DFT results

Ti₃Au₂Zn₄ (C2/m, No. 12) was studied in r²SCAN, where its bulk resistivity times mean free path along the axis where the product is largest equals 37.8 ×10⁻¹⁶ Ω m².
Within r²SCAN, Li₆IrO₆ (R3̄, No. 148) is found to have a volume of 9.3 Å³/atom.
Within r²SCAN, Sc₅Rh₂PdIn₂ (P4/mbm, No. 127) is found to have a 450 nm reflectance of 50 %, a 550 nm reflectance of 51 %, a 633 nm reflectance of 54 % and a 650 nm reflectance of 54 %.
Within r2SCAN+rVV10, SnSbTe₃ (P2₁/m, No. 11) is found to have an elastic shear modulus of 11.3 GPa, a tensile modulus of 30.4 GPa, a Poisson ratio (ν) of 0.35, a density ρ of 6.40 g cm⁻³, a bulk modulus of elasticity of 33.4 GPa and a universal elastic anisotropy index of 0.26.
Rb₂CdPu₃O₁₂ (P1̄, No. 2) was studied in r2SCAN+U, where its spin contribution to the total magnetic moment with SOC equals 1.88 μB per formula unit.
Ta₂Ni₃Ga (P6₃/mmc, No. 194) was studied in r²SCAN, where its density of states at the Fermi level with spin-orbit coupling equals 0.95 per eV per atom.
Within r²SCAN, Pd₆Au₂Bi (C2/m, No. 12) is found to have a partial DOS of Pd 4d states at E_F per eV and Pd atom of 0.49, a partial DOS of Au 5d states at E_F per eV and Au atom of 0.099, a partial DOS of Bi 6s states at E_F per eV and Bi atom of 0.070 and a partial DOS of Bi 6p states at E_F per eV and Bi atom of 0.40.
Within r²SCAN, Y₃RhPd₂ (Cmmm, No. 65) is found to have an absorption cross section per unit volume of a small sphere in water from 400 to 700 nm of 29 μm²/μm³ and an absorption cross section per unit volume of a small sphere in water from 700 to 1350 nm of 7.0 μm²/μm³.
Cr₃RuRh₂ (P4/mmm, No. 123) was studied in r²SCAN, where its net spin moment equals 0.00 μB per atom.
Within r2SCAN + SOC, TlAgS (Pnma, No. 62) is found to have a spin-orbit-induced spin splitting in the valence band of 0.00 meV, a spin-splitting parameter α of the valence band of 0.00 eV Å, a SOC-induced conduction-band spin splitting of 0.00 meV and a conduction-band spin-splitting coefficient α of 0.00 eV Å.
Within r²SCAN, MgRh₅Ga₄ (P4/mmm, No. 123) is found to have an elastic shear modulus of 89.4 GPa, a tensile modulus of 231 GPa, a Poisson ratio (ν) of 0.29, a density ρ of 9.88 g cm⁻³, a bulk modulus of elasticity of 187 GPa and a universal elastic anisotropy index of 0.01.
Within r²SCAN, HfZr (C2/m, No. 12) is found to have a density of states at the Fermi level with spin-orbit coupling of 0.72 per eV per atom and a cohesive energy including spin-orbit coupling of 5.79 eV per atom.
C₁₄H₁₈Br₂HgN₂ (P1̄, No. 2) was studied in r2SCAN+rVV10, where its volume equals 10.8 Å³/atom.
Within r²SCAN, VZnSn₄ (P4/mcc, No. 124) is found to have a bulk resistivity times mean free path along the axis where the product is largest of 26.4 ×10⁻¹⁶ Ω m².
LaRuIrGe₂ (I4̄m2, No. 119) was studied in r²SCAN, where its mean Bader charge on lanthanum atoms equals 1.61 e, its mean Bader charge on ruthenium atoms equals -0.48 e, its mean Bader charge on iridium atoms equals -1.03 e and its mean Bader charge on germanium atoms equals -0.05 e.
Sr₅Zn₃ (P4/mmm, No. 123) was studied in r²SCAN, where its bulk modulus B_0 equals 21 GPa.